Calculated properties

optB88-vdW//r²SCAN+rVV10 gives the reaction [C2H6N]* + Ru(EtCp)2 → EtCp* + [C2H6N]Ru(EtCp) (Ru(EtCp)2 = bis(ethylcyclopentadienyl)ruthenium) at a full inhibitor layer of (dimethylamino)trimethylsilane (bound by SiMe3(NMe2) → SiC3H9* + C2H6N*; 1.1 per nm²) on O-precovered Mo(110) (θ = 0.5 ML, threefold hollows, 2×1 structure) (slab cell with a surface area of 1.82 nm²) (remark: not checked against measurements; a structure isn't fully relaxed) a reaction energy (from the separated reactants to the separated products) of 2.93 eV.
rev-vdW-DF2//r²SCAN+rVV10 predicts that the reaction F* + HfCl4 → Cl* + HfFCl3 on a-HfO2 surface covered with fluorine at 6.7 atoms/nm² (slab cell with a surface area of 1.19 nm²) (remark: not checked against measurements; one patch of a glass that a learned potential made; the slab has a lower form) has a reaction energy (from the separated reactants to the adsorbed products) of -1.31 eV, a reaction energy (from the separated reactants to the separated products) of 0.05 eV and a desorption energy of the gaseous product of 1.37 eV.